First-principles data

Calculations on rhombohedral magnesium iron palladium oxide (MgFe₂PdO₆) [R3] with DFT-r2SCAN yield a shear modulus of elasticity of 85 GPa and a Young's modulus of 222 GPa.
Calculations on orthorhombic hafnium gallium nitride (Hf₃GaN) [Cmcm] with DFT-PBEsol yield a shear modulus of elasticity of 102 GPa and a Young's modulus of 255 GPa.
With DFT-r2SCAN, we obtain for cubic zinc beryllium selenide (ZnBe₃Se₄) [P4̄3m] a shear modulus of elasticity of 47 GPa and a Young's modulus of 117 GPa.
With r2SCAN+rVV10, we obtain for orthorhombic La-Pt-Cu compound La₃Pt₂Cu [Pnma] a shear modulus of elasticity of 14 GPa and a Young's modulus of 39 GPa.
With DFT-r2SCAN, we obtain for triclinic silver tungsten oxide (Ag₂W₂O₇) [P1̄] a shear modulus of elasticity of 24 GPa and a Young's modulus of 65 GPa.
With DFT-r2SCAN, we obtain for hexagonal thallium zinc fluoride (TlZnF₃) [P6₃/mmc] a shear modulus of elasticity of 26 GPa and a Young's modulus of 70 GPa.
With DFT-r2SCAN, we obtain for orthorhombic lutetium iridium silicide (LuIrSi) [Pnma] a shear modulus of elasticity of 93 GPa and a Young's modulus of 235 GPa.
With r2SCAN+U, we obtain for orthorhombic FeSbO₄ [Cmmm] a shear modulus of elasticity of 103 GPa and a Young's modulus of 265 GPa.
With DFT-r2SCAN, we obtain for L10-ordered AuFe a shear modulus of elasticity of 50 GPa and a Young's modulus of 135 GPa.
With DFT-r2SCAN, we obtain for trigonal calcium bismuth selenide (Ca₂Bi₂Se₅) [P3̄m1] a shear modulus of elasticity of 18 GPa and a Young's modulus of 44 GPa.
Calculations on Zn2SnS4 [I-4] with r2SCAN+rVV10 yield a shear modulus of elasticity of 27 GPa and a Young's modulus of 68 GPa.
Calculations on tetragonal Li-Sn-Bi compound Li₅Sn₂Bi [I4/mmm] with r2SCAN+rVV10 yield a shear modulus of elasticity of 25 GPa and a Young's modulus of 61 GPa.
Calculations on cubic V-W compound VW₃ [Fm3̄m] with DFT-r2SCAN yield a shear modulus of elasticity of 125 GPa and a Young's modulus of 327 GPa.
With r2SCAN+rVV10, we obtain for rhombohedral hafnium niobium carbide (HfNb₂C₂) [R3̄m] a shear modulus of elasticity of 143 GPa and a Young's modulus of 359 GPa.
With DFT-r2SCAN, we obtain for KMg4(PO4)3 [Pnnm] a shear modulus of elasticity of 47 GPa and a Young's modulus of 120 GPa.
With r2SCAN+rVV10, we obtain for rhombohedral SiTe [R3̄m] a shear modulus of elasticity of 24 GPa and a Young's modulus of 59 GPa.